DFT results

amorphous InGaZnO4 of low density (5.53 g/cm³), Zn atom (bonded to 4 O; 3.15 Å from the defect) at an O vacancy (charge 0; the missing O was bonded to 1 In, 1 Ga and 1 Zn; nearest metals Ga at 1.6 Å, In at 1.8 Å, Zn at 1.9 Å, Zn at 3.1 Å and Zn at 3.1 Å) | HSE06 on r²SCAN geometries (remark: such values missed their lab check; a learned potential made the glass; includes a lasting rearrangement of the glass) | zinc-67 quadrupolar coupling C_Q: 23.5 MHz
a-SiO2 with 4.1 OH/nm², reaction O-H* + O-Mo(NtBu)2(NMe2)* → (O)2Mo(NtBu)2* + HNMe2 (later ligand exchange; following O-H* + Mo(NtBu)2(NMe2)2 → O-Mo(NtBu)2(NMe2)* + HNMe2; the grafted Mo is bonded to one O of the surface), surface supercell of 1.45 nm² | HSE06-D3(BJ)//r²SCAN+rVV10 (remark: r2SCAN+rVV10 missed its lab check on barriers; may be largely strain; one patch of a glass that a learned potential made) | E_act: 0.60 eV | activation energy of the reverse reaction starting from the adsorbed products: 0.53 eV | overall barrier height, largest energy difference between any state and a later, higher one, counting desorption: 0.71 eV
amorphous In-Zn-O with In:Zn = 1:1, O atom (bonded to 4 In; 2.73 Å from the defect) at interstitial H (charge -1; as a hydroxyl; nearest metals Zn at 2.0 Å, In at 2.4 Å, In at 2.7 Å, In at 2.7 Å and In at 3.0 Å) | DFT (r2SCAN) (remark: not checked against measurements; a learned potential made the glass; metals trap two of the electrons, and in HSE06 such forms are almost never as stable as charge +1; without the cell's charged background, about 0.2 eV higher per unit of positive charge; with the core hole its sign may differ) | initial-state contribution to the O 1s binding energy shift from the average over O atoms in the defect-free film: -0.24 eV | initial-state O 1s core-level binding energy shift relative to the same atom in the defect-free structure: 0.29 eV
amorphous In-Zn-O with In:Zn = 1:3, O atom (bonded to 1 In and 2 Zn; 2.68 Å from the defect) at an O vacancy holding one H (charge -1; as H on metal; the missing O was bonded to 2 In and 2 Zn; nearest metals Zn at 1.8 Å, In at 2.0 Å, In at 2.3 Å, Zn at 2.4 Å and Zn at 3.3 Å) | LAK on r²SCAN geometries (remark: such values missed their lab check; a learned potential made the glass; it may ionize in a larger cell; metals trap two of the electrons, and in HSE06 such forms are almost never as stable as charge +1) | ¹⁷O quadrupole coupling C_Q (eQV_zz/h): 4.14 MHz
gas-phase reaction P(OEt)3 → P(OH)(OEt)2 + C2H4 | ωB97M-V//PBE0-D3(BJ) (remark: not checked against measurements) | ΔH(298 K) of reaction: 61.9 kJ mol⁻¹ | reaction free energy at 298 K and 1 bar: 13 kJ mol⁻¹ | reaction free energy at 500 K and 1 bar: -23 kJ mol⁻¹ | reaction free energy at 700 K and 1 bar: -58 kJ mol⁻¹
freestanding (100)-oriented rutile TiO2 (P42/mnm) film 6 cation layers thick, 1 adsorbed H2O per face in a 2×2 cell (54 Å²) | r²SCAN+rVV10 (remark: not checked against measurements; these methods wrongly put other TiO2 phases below rutile) | ΔE vs. bulk rutile (P42/mnm) + free H2O at 0 K: 217.7 meV per cation
loss of one H atom from adsorbed CH2CHCCH to the Al/Ir-terminated IrAl(110) surface, leaving CH2CHCC* and H* | harmonic transition-state theory on optB88-vdW//rev-vdW-DF2 (remark: the same calculation in rev-vdW-DF2 missed its lab check on barriers) | base-10 logarithm of the forward reaction rate constant in s⁻¹ at 200 °C: 0.1 | base-10 logarithm of the forward reaction rate constant in s⁻¹ at 300 °C: 2.6 | base-10 logarithm of the forward reaction rate constant in s⁻¹ at 400 °C: 4.5 | 300 °C reverse rate constant per site at unit coverages, log10(k/s⁻¹): 6.0 | log10 γ at 300 °C, γ = reaction probability per gas-surface collision: 0.0
Ru(acac)3 adsorbed on amorphous Si3N4 with 4.3 NH2 and 4.3 NH per nm², molecular adsorption, coverage 0.43 nm⁻² | rev-vdW-DF2//r²SCAN+rVV10 (remark: not checked against measurements; one small patch, and a learned potential made the glass; the surface is metastable, as it has a lower form) | adsorbate binding energy E_b (more negative = stronger binding): -0.93 eV
t-phase Hf0.5Zr0.5O2 (P42/nmc) with 3.12% Ca (cation-site basis) and 1.56% compensating O vacancies (O-site basis), fully relaxed Zr16Hf15CaO63 supercell, one special quasi-random structure | DFT-PBEsol (remark: the same calculation in r2SCAN+rVV10 missed its lab check) | one third of the trace of the static dielectric tensor at fixed strain: 61.8 | smallest principal static relative permittivity, strain-clamped: 20.9 | second-largest principal static permittivity at constant strain: 68.8 | largest principal static relative permittivity ε^S: 95.8
MoH2Cp2 adsorbed on Mo(110) | detailed balance with unit sticking on optB88-vdW//rev-vdW-DF2 (remark: the same calculation in rev-vdW-DF2 missed its lab check on binding energies; some starts fell apart, so it may be short-lived) | log10(k_des/s⁻¹) at 200 °C: -12.7 | log10(k_des/s⁻¹) at 300 °C: -7.3 | log10(k_des/s⁻¹) at 400 °C: -3.5
reaction NiCl* → Ni* + Cl* on Al/Ni-terminated NiAl(110) precovered with 7.5 AlCl per nm², A = 0.94 nm² | rev-vdW-DF2 (remark: this method missed its lab check on clean surfaces' barriers; the layer rearranges into a higher form than its reference, and a lower one may exist; the barrier may be far too high, as the top wasn't joined to the reactant; no saddle, as the path falls straight to the products) | maximum energy along the proposed reaction path, relative to the adsorbed reactant: 0.74 eV
SiCl2SiCl3 on the mixed cobalt/silicon-terminated CoSi (100) surface | r²SCAN+rVV10//rev-vdW-DF2 (remark: the same calculation in rev-vdW-DF2 missed its lab check; an adsorbate has partly split; the slab's lower magnetic state isn't used) | formation energy referenced to gas-phase HCl, SiH4 and H2: -6.56 eV
Cu2O(100) surface bearing 5.6 bridging OH groups per nm², representing the native oxide of copper, inhibitor layer of acetic acid (bound by AcOH + OH* → C2H3O2* + H2O), supercell area of 1.43 nm² | HSE06-D3(BJ)//r²SCAN+rVV10 (remark: r2SCAN+rVV10 missed its lab check on layers' densities and losses) | coverage-dependent reaction energy per added molecule (0 to 0.7 molecules per nm²): -0.31 eV | coverage-dependent reaction energy per added molecule (0.7 to 1.4 molecules per nm²): 0.52 eV | coverage-dependent reaction energy per added molecule (1.4 to 2.1 molecules per nm²): -0.97 eV | coverage-dependent reaction energy per added molecule (2.1 to 2.8 molecules per nm²): 0.16 eV | coverage-dependent reaction energy per added molecule (2.8 to 3.5 molecules per nm²): -0.38 eV | coverage-dependent reaction energy per added molecule (3.5 to 4.2 molecules per nm²): -0.53 eV
α-Al2O3, interstitial As (As_i) | G₀W₀@r²SCAN + r²SCAN relaxation energies (remark: a lower state may be missing; the guest may have taken a host atom's site; an unsure finite-size correction; the host's gap may be too narrow; not converged with the cell's size; not checked against measurements) | E(5+/3+) - E_VBM: 2.53 eV
HN(CH3)2(ads) → N(CH3)2(ads) + H(ads) on TiSi(210) (Si termination, b < c < a setting) | rev-vdW-DF2 (remark: not checked against measurements) | surface reaction energy ΔE, each adsorbate in its own cell: 0.31 eV
gas-phase dissociation nPrCOOH⁺ (rearranged) → CH3CH2CH2CO⁺ + OH, parent molecule: butyric acid | ωB97M-V//ωB97X-D3(BJ) (remark: not checked against measurements) | energy of dissociation at 0 K: 1.92 eV
sinoite (Si2N2O), vacancy–N defect pair (VO–NO), Cs geometry, charge q = +1 | RPBE at r²SCAN's lattice (remark: the structure may be metastable in r2SCAN) | ⟨d(N–Si)⟩ over 2 Si neighbors of the defect N: 1.625 angstrom
a-HfO2 (6.7 OH/nm²), reaction C4H10O3P* + H2 → BuPO3H2 + H* at a full inhibitor layer of butylphosphonic acid (bound by BuPO3H2 + OH* → PC4H10O3* + H2O; 3.3 per nm²), supercell area of 1.19 nm² | r²SCAN+rVV10 (remark: this method missed its lab check on layers' densities and losses; one patch of a glass that a learned potential made) | activation energy from the adsorbed state: 1.85 eV | E_TS − E(separated reactants): 1.83 eV | overall energy change of reaction from isolated reactants to isolated products: 3.77 eV
dissociation of an isolated AlCl(AsH3) molecule into Al(AsH3) and Cl⁻ upon capture of a free electron | B2GP-PLYP-D3(BJ)//ωB97X-D3(BJ) (remark: not checked against measurements) | E_th (thermochemical, 0 K): 1.51 eV
rupture of the Si–N linkage upon OH⁻ attack on Si(OH)3–NH2 (a molecular model of silicon nitride) in aqueous media, 1 further explicit water, etchant at 1 mol/L, associative path | ωB97M-V/C-PCM//B3LYP-D4 (remark: this method missed its lab check; with so few waters the separated reactants lie too high, so the etchant seems too reactive) | Gibbs free energy change from the separated reactants to the product complex at 25 °C: -73.4 kJ mol⁻¹
BiSbTe3 (space group No. 10), Hf dopant on a Bi site (HfBi), ordered alloy, chemical potentials referenced to the elemental phases | rev-vdW-DF2 with HSE06 band edges (remark: an unsure finite-size correction; not checked against measurements) | formation energy (E_F = E_g/2): -1.33 eV | energetically most favorable charge state, Fermi level halfway between VBM and CBM: 1 e
Ti substitution at W paired with a neighbouring H adatom, free-standing 2D 2H-WS2 | r²SCAN+rVV10 (remark: depends on the cell's size; the same atoms are lower as another defect; such values missed their lab check) | E(1+/0) - E_VBM: -0.17 eV | E_CBM - E(1+/0): 2.15 eV | ε(+1/0) vs. vacuum: -6.13 eV
bare RuAl(110), Cl atom (bonded to Al and 2 Ru of the surface; one of 2 alike) of reacted SiCl4 (split into Cl2Si (on Ru) and 2 × Cl (on Al and Ru)), coverage 1.00 per nm² | r²SCAN ΔSCF on r²SCAN+rVV10 geometries (remark: not checked against measurements; other products may be lower) | chemical shift of the chlorine 2p3/2 binding energy relative to chlorine bonded to silicon in SiCl4 vapour, corrected by adding the work function of the adsorbate-free surface: -3.11 eV | Cl 2p3/2 BE shift, initial-state part (adsorbate-free surface WF added, reference: Cl bonded to Si in gas-phase SiCl4): 0.15 eV | Cl 2p3/2 final-state shift (screening part only) vs. Si-bonded Cl in SiCl4(g), after adding the adsorbate-free surface work function: -3.26 eV
bare Ag(111), ordered monolayer of the phosphonic acid C10H6F17O3P (R-PO(OH)2 → RPO3H* + ½ H2, R = 1H,1H,2H,2H-perfluorodecyl), 2.32 molecules per nm², 1 per cell | optB88-vdW on rev-vdW-DF2 geometries (remark: not checked against measurements) | ΔE_rxn per molecule (vs uncoated surface + gas, negative if favourable): -2.23 eV
gaseous VBr3, name: vanadium tribromide | ωB97M-V//ωB97X-D3(BJ) (remark: the singlet is spin-contaminated, so the true gap is probably about twice this) | singlet–triplet electronic energy gap (E_S − E_T): 0.41 eV
Be/Hf co-substituted wurtzite GaN with cation-site fractions of 12.5% Be and 12.5% Hf, zero stress, single Ga36Be6Hf6N48 SQS, monodomain state | DFT (LDA) (remark: not checked against measurements) | piezoelectric coefficient e33: 1.96 C/m² | piezoelectric coefficient e31: -0.65 C/m² | piezoelectric coefficient e15: -0.25 C/m² | piezoelectric stress constant e31,f of a clamped thin film: -1.49 C/m²
bare Ru(0001) slab, inhibitor layer of C6H6 (bound by C6H6 → C6H6*), supercell area of 1.57 nm² | r²SCAN+rVV10 (remark: this method missed its lab check on layers' densities and losses) | θ_sat, until sites run out or further molecules gain over 1.2 eV less than the first: 2.5 molecules per nm²
interstitial O in amorphous Ga-Zn-O with an Ga/Zn atomic ratio of 5/1, at a site where it rests at charge 0 as a peroxide ion, with O bonded to Ga at 1.90 Å, and O bonded to Ga at 1.92 Å, Ga at 2.01 Å | DD-PBE0 (remark: a learned potential made the glass; not checked against measurements, and a related check on crystals missed; a single hole may be bound too weakly; one site in one model) | correlation energy U: -0.90 eV
isolated slab with 5 metal-atom layers built from bulk Fm-3m ZrO2 in the (111) orientation, at -1.5% biaxial strain, bare, held to its symmetry | r²SCAN+rVV10 (remark: not checked against measurements; keeps its phase only while its symmetry is held) | mean surface M–(μ_3-O) bond distance: 2.20 angstrom | mean QTAIM charge of surface O with 3 nearest-neighbour cations: -1.35 e | mean surface M–(μ_4-O) bond distance: 2.18 angstrom | mean QTAIM charge of surface O with 4 nearest-neighbour cations: -1.36 e
amorphous Ga-Zn oxide (Ga:Zn = 1:1), Ga atom (bonded to 5 O at 1.84 to 2.14 Å), defect-free, quenched sample 2 | HSE06 on r²SCAN geometries (remark: such values missed their lab check; a learned potential made the glass) | ⁷¹Ga NMR quadrupolar coupling parameter C_Q: -13.9 MHz
threefold-coordinated (sp²) amorphous BN, one NH3 molecule, diffusion bottleneck of a single cell, in an B9N9 ring, centered 2.48 Å from the closest atom of the guest-free glass, closest contact d(H–N) = 1.96 Å | rev-vdW-DF2 on r²SCAN+rVV10 geometries (remark: not checked against measurements; the glass is a bond-switching model; for the intact gas, which may also react with the glass; the barrier is only a lower bound for its path; one of the path's saddles is unconfirmed, so the barrier may be too low; a lower path may be missing) | permeation barrier (highest point on the lowest-barrier path through the glass, relative to the free gas): 0.51 eV
one-monolayer-thick SnS nanosheet adopting the SnS structure type, under +4% biaxial strain, homogeneous polarization switching with fixed lattice constants | DFT (LDA) (remark: not checked against measurements) | energy barrier for polarization reversal: 10.61 meV per 4-atom cell